Simulation summary

formula	symmetry	case	method	remark	result
MoSeTe	P63mc	2D form, 1L nanosheet	rev-vdW-DF2	doubtful	electron affinity 3.66 eV
CrB-type CaSi(001) surface	-	3.9 Å thin film	DFT (LDA)	-	density of states within about 0.2 eV of the Fermi level 1.257 states/eV per atom
Ni2GeSi	Pmc21	(010) surface, 5.6 Å film	DFT (r2SCAN)	doubtful: it includes the strain energy of another functional's geometry	surface energy 2.12 J/m²
Al3N2As(11-20) surface	P3m1	4.9 Å thin film	DFT-PBE	-	ionization energy 4.52 eV